DFT results

Crystal  System  Functional  Remark  Result
interstitial N at the Σ11 (113)[1-10] symmetric tilt grain boundary in L12 Al3Sc  0.9 at/nm² of solute  RPBE  not checked against measurements  segregation energy from the same sort of site in bulk Al3Sc (negative if bound) (most stable site) -0.57 eV
In-Ga-Zn oxide (amorphous, 5:1:3 metal atomic ratio)  O atom (neighbours Zn at 2.05 Å (which has 4 O), In at 2.15 Å (6 O), In at 2.21 Å (5 O), In at 2.27 Å (6 O); 2.4 Å from the defect) at an O vacancy (charge +2; the missing O was bonded to 4 In; nearest metals In at 2.2 Å, In at 2.4 Å, In at 2.4 Å, In at 2.4 Å and Zn at 3.6 Å)  HSE06 ΔSCF on r²SCAN geometries  not checked against measurements; a learned potential made the glass; without the cell's charged background, about 0.2 eV higher per unit of positive charge  core-level O 1s binding-energy shift (relative to its element's mean in the defect-free film) 0.31 eV
MoF_ads + H_ads -> Mo_ads + HF_ads on t-MoSi2(112) (Si-terminated)  -  r²SCAN+rVV10//rev-vdW-DF2  this method puts whole depositions too far uphill  reaction energy (each species adsorbed separately) 2.22 eV
sulfur-doped GaAs (F-43m) with a dopant concentration of 8.1×10²⁰ atoms/cm³ (3.7% of the arsenic replaced)  periodic neutral impurities, r2SCAN lattice of the undoped host, spin-orbit coupling neglected  r2SCAN meta-GGA  not checked against measurements  shift on doping of the lowest level into which the conduction band edge splits -0.217 eV; spectral weight of the lowest level into which the conduction band edge splits 79 %; shift on doping of the second-lowest level into which the conduction band edge splits 0.311 eV; spectral weight of the second-lowest level into which the conduction band edge splits 20 %